The point defect Ba_Al in InAlP2 (space group P-4m2) was studied in HSE06, where its distance from the Ba atom to its nearest neighbour, P (charge +2) equals 3.00 Å, its displacement of the Ba atom from the lattice site (charge +2) equals 0.84 Å, its distance from the Ba atom to its nearest neighbour, P (charge 0) equals 2.88 Å, its displacement of the Ba atom from the lattice site (charge 0) equals 0.64 Å, its distance from the Ba atom to its nearest neighbour, P (charge -1) equals 2.93 Å and its displacement of the Ba atom from the lattice site (charge -1) equals 0.59 Å.